bare, unpassivated (100) TiN, Se atom (bonded to 2 H, and to Ti of the surface) of intact adsorbed H2Se, coverage 0.86 per nm²
functional: PBEsol ΔSCF on r2SCAN+rVV10 geometries
remark: not checked against measurements
work-function-corrected Se 3d5/2 binding energy shift vs. Se with 2 bonded H neighbours in H2Se vapour (Φ of the adsorbate-free surface added): -2.74 eV